Simulation summary

Formula & Case & Method & Remark & Result \\
\hline
a single Si adatom on Nb(100) & - & r2SCAN+rVV10 & - & nearest-neighbor Nb distance at the saddle point of the minimum-barrier hop 2.46 Å; elevation above the unadsorbed surface's outermost atom at the activated state of the easiest hop 1.05 Å; QTAIM (Bader) charge at the saddle point of the lowest-barrier hop -0.87 e; Hirshfeld spin moment (absolute value) of the diffusing adatom at the top of the lowest hopping barrier 0.00 μ_B \\
HfCp(NMe2)3 adsorbed on amorphous HfO2 with 6.7 F per nm² & coverage 0.84 per nm², intact & RPBE-D3//r2SCAN+rVV10 & not checked against measurements; one small patch, and a learned potential made the glass; the surface is metastable, as it has a lower form & E_ads (negative for stable adsorption) -1.73 eV \\
Si–Si cleavage through H3PO4-assisted water attack on SiH2F-SiH3 (a molecular model of silicon) in aqueous solution & 1 M etchant, 3 more waters treated explicitly, associative channel & PBE0-D3(BJ)/SMD//B3LYP-D4 & this method missed its lab check; the vibrations don't confirm a saddle & maximum Gibbs energy rise from the reactants or any minimum to a later transition state at 25 °C 101.7 kJ/mol; log10 of the per-bond transition state theory rate in s⁻¹ at 25 °C in 1 M etchant -5.0 \\
Si4O5N2 on Si(001) & Si dangling bond (backed by three Si, a model of the Pb1 centre) with As in place of the Si near the interface, 1.1 Å into the Si from interface 2 & DFT-r2SCAN & one site in one model; one charge is only metastable; the same calculation in HSE06 missed its lab check & E(+1/0) − EV, with EV of Si -1.06 eV \\